o-hafnium oxide in Pca21, In(Hf) center, charge +1, spin 1, about C1 symmetry, nucleus: O with 3 Hf at 2.04 to 2.25 Å, 2.42 Å from the atom with the most spin / HSE06 (remark: a lower, rearranged state exists; the electron may be partly the host's own) / a_iso(¹⁷O): -15.4 MHz / uniaxial hyperfine constant b of the oxygen-17 nucleus (A∥ = a + 2b): -16.8 MHz / ¹⁷O C_Q: -3.50 MHz / EFG asymmetry (V_xx − V_yy)/V_zz: 0.65 / site spin magnetisation (Voronoi-cell integration): 0.203 electrons / integrated s spin density inside the atomic PAW sphere: 0.005 electrons
theta-alumina in C2/m, nearest-neighbor H(i)–Si(Al) pair, charge +1, spin 1/2, on the Al site with 4 O at a mean 1.77 Å, about C1 symmetry, nucleus: O with 1 Si at 1.70 Å and 3 Al at 2.01 to 2.13 Å, 2.15 Å from the atom with the most spin / DD-PBE0 on HSE06 geometries (remark: this charge is never the stable one) / a_iso(¹⁷O): -38.4 MHz / uniaxial hyperfine constant b of the oxygen-17 nucleus (A∥ = a + 2b): -8.10 MHz / ¹⁷O C_Q: -3.64 MHz / site spin magnetisation (Voronoi-cell integration): 0.046 electrons
monoclinic ZrO2 in P21/c, N on O's site next to Nb on Zr's site, charge +1, spin 1/2, on the O site with 3 Zr at a mean 2.09 Å, about C1 symmetry, nucleus: O with 3 Zr at 2.03 to 2.18 Å, 2.81 Å from the atom with the most spin / HSE06 (remark: this charge is never the stable one) / a_iso(¹⁷O): -9.03 MHz / uniaxial hyperfine constant b of the oxygen-17 nucleus (A∥ = a + 2b): -4.86 MHz / ¹⁷O C_Q: -0.80 MHz / EFG asymmetry (V_xx − V_yy)/V_zz: 0.89 / site spin magnetisation (Voronoi-cell integration): 0.028 electrons / integrated s spin density inside the atomic PAW sphere: 0.001 electrons
ordered Hf0.5Zr0.5O2 in Pc, nearest-neighbor Ga(Hf)–Al(Hf) pair, polar orthorhombic phase, Hf and Zr in alternate (001) planes, charge -1, spin 1/2, about C1 symmetry, nucleus: O with 1 Al at 2.04 Å, 1 Hf at 2.05 Å, 1 Zr at 2.18 Å and 1 O at 2.23 Å, 2.23 Å from the atom with the most spin / r²SCAN on HSE06 geometries (remark: this charge is never the stable one; in a test radical the isotropic part was over 25% off the all-electron value) / a_iso(¹⁷O): -75.6 MHz / uniaxial hyperfine constant b of the oxygen-17 nucleus (A∥ = a + 2b): -43.2 MHz